| Formula | Symmetry | System | Method | Remark | Isotropic HFCC of ²⁹Si [MHz] | Anisotropic HF interaction constant b for ²⁹Si (defined by A∥ = a + 2b) [MHz] |
|---|---|---|---|---|---|---|
| diamond cubic Si | Fd-3m | C on Si's site next to N on Si's site, charge 0, spin 1/2, about C3v symmetry, nucleus: Si with 4 Si at 2.35 to 2.36 Å, 5.54 Å from the atom with the most spin, mean of 3 alike | DD-PBE0 on HSE06 geometries | sensitive to the k-mesh; rough, as it's sensitive to the k-mesh; the isotropic part lacks core polarization | -5.22 | -1.73 |